Computed values

* RbTlGeCl5Br (space group Imm2): B3PW91 mixing energy relative to Rb₂GeCl₅Br and Tl₂GeCl₅Br in the I4mm structure 0.726 meV per atom